Simulation summary

Al₃Ni₅ (space group Pbam), (100) surface, thickness t = 4.9 Å by BLYP → N(E) within ~0.2 eV of EF 0.742 states/eV per atom
RhTeBr, neutral vacancy on the Rh sublattice (V_Rh) in a sheet, 36-atom cell, μi = μi(pure element) by SCAN+rVV10 (remark: doubtful: it includes the strain energy of another functional's geometry) → formation enthalpy 2.0 eV
BaCoO2 (space group P3121), (10-10) surface, 16.4 Å film by HSE06 hybrid DFT → electron affinity χ 1.6 eV
TaCr2 (space group Fd-3m), Cd substituting for Cr, 1 in 16 by AM05 (remark: doubtful: it includes the strain energy of another functional's geometry) → energy of substitution 2.2 eV
scheelite VScO₄, (001) surface, thickness t = 5.3 Å by HSE06 hybrid DFT → electron affinity χ 4.3 eV
Hf₄SbAs₂P (space group P-6m2), Sn-for-Sb substitution (Sn_Sb), substitution level 1/4 by PET-OMAD-S (machine-learned potential) → energy of substitution 0.5 eV
CuMn2Ge2 (space group P2/c) by HSE06 hybrid DFT → N(E) within ~0.4 eV of EF 0.294 states/eV per atom, degree of spin polarisation around EF -4.39 %, largest atomic spin magnetic moment 3.362 Bohr magnetons
Hf6GeAs2 (space group P31m), neutral Ge-on-As antisite, 27-atom cell by HSE06 hybrid DFT → N(E) within ~0.4 eV of EF 0.241 states/eV per atom